Simulation summary

Formula & Space group & System & Method & Remark & ⁹¹Zr isotropic hyperfine coupling constant [MHz] \\
\hline
monoclinic ZrO2 & P21/c & Nb on Zr's site next to interstitial F, charge -1, spin 1/2, about C1 symmetry, nucleus: Zr with 7 O at 2.04 to 2.30 Å, 3.8 Å from the atom with the most spin & r²SCAN on HSE06 geometries & hardly checked against measurements for such a metal; the isotropic part is numerically unsure by about 3 MHz; the isotropic part lacks core polarization; in a test radical the isotropic part was over 25% off the all-electron value & -6.46 \\
ordered Hf0.5Zr0.5O2 & Pc & defect pair of Al on the Hf site and W on the Hf site, polar orthorhombic phase, Hf and Zr in alternate (001) planes, charge 0, spin 1/2, about C1 symmetry, nucleus: Zr with 7 O at 2.01 to 2.35 Å, 3.46 Å from the atom with the most spin & r²SCAN on HSE06 geometries & hardly checked against measurements for such a metal; the isotropic part is numerically unsure by about 3 MHz; the isotropic part lacks core polarization; in a test radical the isotropic part was over 25% off the all-electron value & -10.2 \\